Computed values

formula; symmetry; system; theory; remark; result
Cu2O4SiZn(010) surface; C2/m; slab thickness = 5.6 Å; PBEsol; -; EA 3.89 eV
Cm3CdO4; Pm-3m; -; HSE06; not the ground state; bulk modulus B 124 GPa